First-principles data

Mn$_2$Na$_3$AsO$_6$ (space group #12); DFT-HSE06; ⟨d$_{NN}$⟩ (As site, 6-fold coordination) 1.871 Å